Simulation summary

amorphous InGaZnO4 cooled from the melt at 3 K/ps, Ga atom (neighbours O at 1.79, 1.85, 1.89 and 1.92 Å; nearest metal Zn at 2.82 Å; 4.07 Å from the defect) at an O vacancy holding one H (charge 0; as H on metal; the missing O was bonded to 1 In, 1 Ga and 1 Zn; nearest metals Zn at 1.7 Å, In at 2.0 Å, Ga at 2.4 Å, Ga at 3.4 Å and Ga at 3.6 Å)
functional: LAK on r²SCAN geometries
remark: a learned potential made the glass; this form is never the stable one in HSE06
net s spin on the atom (in its PAW sphere): 0.002 electrons
net p spin on the atom (in its PAW sphere): 0.002 electrons
net d spin on the atom (in its PAW sphere): 0.001 electrons